Benchmark for Er2Ni21B6 (Fm-3m)

Lattice constant a. Calculations give 10.64 Å with PBE. In the lab it is 10.64 Å (298 K).